First-principles data

Within r2SCAN+U with independent particles and r2SCAN+U's gap, Ba3Cr2O8 [No. 166] (on the r2SCAN+U structure) (remark: at long wavelengths) is found to have a refractive index of 2.27 and a linear birefringence of 0.0774.

Ir2S3 [Pbcn] was studied in MS2, where its mean atomic volume equals 15.6 A^3/atom.

In the lab, Y2Fe14B (P42/mnm) shows a = 8.76, c = 12.03 Å. Within BLYP, Y2Fe14B [No. 136] is found to have an a-axis length of 8.828 Å and a c lattice constant of 12.045 Å.

In experiments on CaO (Fm-3m), the Debye temperature is 654 K (lime, from elastic constants). Within r2SCAN0, rock-salt CaO [Fm-3m] is found to have a T_Debye of 690 K.

When ZnSiAs2 (I-42d) is measured, a = 5.61, c = 10.88 Å (chalcopyrite, 298 K). Within r2SCANh, chalcopyrite ZnSiAs2 [No. 122] is found to have an a-axis length of 5.601 Å and a c lattice constant of 10.898 Å.

PrLuSe3 [No. 63] was studied in SCAN, where its E_form equals -2.10 eV per atom.

As measured, NbSi2 (P6222) has a formation enthalpy of -32.1 kcal/mol (298 K). Within PBE0, C40 NbSi2 [P6222] is found to have an E_form of -0.64 eV per atom.

Within B3LYP, K2CrO4 [Pnma] (remark: the highest of several in any direction) is found to have a zone-centre longitudinal optic mode frequency of 995 1/cm.

Measurements on YbPO4 (I41/amd) find a = 6.816, c = 5.966 Å (tetragonal). Within HSEsol, YbPO4 [No. 141] is found to have an a-axis length of 6.790 Å and a c lattice constant of 5.925 Å.

cryolite (Na3AlF6) was studied in PBE0, where its calculated energy band gap equals 9.96 eV.

CsBi3Se5 [No. 62] was studied in MS2, where its E_form equals -0.59 eV per atom.

In the lab, I (Cmce) shows a = 4.78, c = 9.77 Å (on the paper's own axes). orthorhombic I [No. 64] was studied in revPBE (remark: it relaxed far from the starting structure), where its a-axis length equals 12.596 Å, its unit-cell parameter b equals 4.911 Å and its c lattice constant equals 9.904 Å.

As measured, LaB6 (Pm-3m) has a bulk modulus of 164 GPa (CaB6 type). LaB6 [Pm-3m] was studied in PBE+D3, where its bulk modulus K equals 181 GPa.

Pb4FeSb6S14 [P21/c] was studied in BLYP (remark: it relaxed far from the starting structure), where its ion-clamped dielectric constant equals 9.69.

Within B3LYP, MoBr3 [No. 59] (remark: it relaxed far from the starting structure) is found to have a Mo spin moment of 2.09 μB.

As measured, ZrMo2 (Fd-3m) has a = 7.53 Å (MgCu2 type). Within r2SCAN+D3, C15 ZrMo2 is found to have an a-axis length of 7.563 Å.